Calculated properties

Task: estimate the GGA-PBE result for trigonal AlB2N2P (P3m1).
Answer: orientationally averaged effective hole mass (harmonic average) 0.376 m_e

Q: What does PBE+U give for MgMnSe2 (P-4m2) (remark: doubtful)?
A: The orientationally averaged effective hole mass (harmonic average) is 0.619 m_e.

Task: estimate the LDA result for monoclinic TaNbO5 (Pm) (biaxial ε∥ = +2%, (010) plane) (remark: doubtful).
Answer: orientationally averaged effective hole mass (harmonic average) 2.131 m_e

In the lab, unstrained GaP (F-43m) shows a hole mass of 0.5 m_e (mean value).
Task: estimate the GLLB-SC result for zinc blende GaP (F-43m) (biaxial ε∥ = -2%, (110) plane).
Answer: orientationally averaged effective hole mass (harmonic average) 0.251 m_e

Q: What does r²SCAN give for Zn2SSe (Cm) (-1% biaxial strain in the (100) plane)?
A: The orientationally averaged effective hole mass (harmonic average) is 0.343 m_e.

Q: What does PBE+D3 give for tetragonal Ba2O3 (I4_1md) (remark: doubtful)?
A: The orientationally averaged effective hole mass (harmonic average) is 1.735 m_e.

Task: estimate the GLLB-SC result for monoclinic ordered GeS0.25Te0.75 (Pm).
Answer: orientationally averaged effective hole mass (harmonic average) 0.123 m_e

Q: What does r²SCAN give for BaSrIn2O5 (Cc) (+1.5% uniaxial strain along [100]) (remark: doubtful)?
A: The orientationally averaged effective hole mass (harmonic average) is 0.712 m_e.

Q: What does GFN1-xTB (tight binding) give for SnSi3C4 (P-43m) (-1% biaxial strain in the (111) plane) (remark: doubtful)?
A: The orientationally averaged effective hole mass (harmonic average) is 1.069 m_e.

Q: What does GGA-PBEsol give for orthorhombic In3AlP3As (Aem2) (uniaxially strained by +1% along [010], zero transverse strain)?
A: The orientationally averaged effective hole mass (harmonic average) is 0.155 m_e, the total energy per atom referenced to zero strain is 0.741 meV/atom and the uniaxial normal stress (compression negative) is 1.195 GPa.

Task: estimate the PBE+D3(BJ) result for ZrCl4 (P2/c) (remark: doubtful).
Answer: orientationally averaged effective hole mass (harmonic average) 1.868 m_e

Q: What does GGA-PBEsol give for MgAg2GeTe4 (I-4) (remark: doubtful: the gap is so narrow that the bands may be inverted)?
A: The orientationally averaged effective hole mass (harmonic average) is 0.088 m_e.